Computed values

Compound & Case & Functional & Remark & net areal density of Rh atoms added per cycle at 100 °C [atoms/nm²] \\
\hline
thermal ALD of rhodium on Rh(111) with [RhCl(PF3)2]2 as the precursor and Zn(C2H5)2 as the co-reactant & doses: 10 Pa for 2 s then 100 Pa for 10 s, with 5 s purges & a mean-field microkinetic model on RPBE//rev-vdW-DF2 (worse than guessing on published processes) & this model missed its lab check; saturation is unsure, as dense layers rebuild the surface; no growth of Rh, with solid C favoured; that may be false, as this functional puts deposition too far uphill & 0.00 \\